We ran HSE06 on a two-dimensional structure of GeS2 (under an in-plane biaxial strain of +0.8%) and found that its computed energy gap is 2.5 eV.